optB86b-vdW gives a parallel bilayer of HfS2 midway between AbC AbC and AbC BcA stacking (sites labeled bottom to top, uppercase for anions and lowercase for cations) (remark: not checked against measurements; sensitive to the choice of valence shells) a ΔE relative to AbC AbC stacking of 25.28 meV per unit cell and a vertical distance between the nearest atomic planes of adjacent layers of 3.110 angstrom. rev-vdW-DF2 predicts that monolayer PtSe2 on monolayer ZrS2 (parallel, AbC BcA stacking) (stacking sequence read from the bottom up, capital letters denote anions, lattice-matched by strain) (remark: not checked against measurements; sensitive to the choice of valence shells) has a ΔE relative to AbC AbC stacking of 25.32 meV per unit cell and a vertical distance between the nearest atomic planes of adjacent layers of 3.046 angstrom.